First-principles data

bare amorphous InGaZnO₄ substrate, Ga atom (in C4H10Ga; bonded to 2 C, and to 2 O of the surface) of reacted GaEt3 (split into C4H10Ga (on O) and C2H5 (on Ga)), at a coverage of 0.86/nm² by PBEsol ΔSCF on r2SCAN+rVV10 geometries (remark: not checked against measurements; one small patch, and a learned potential made the glass; other products may be lower) → core-level Ga 2p3/2 binding-energy shift (relative to Ga bonded to 3 C in gaseous GaEt3) -0.63 eV